First-principles data

Compound  Method  Enthalpy of formation [eV/atom]
cubic TiSnO₃  DFT-PBEsol  -2.26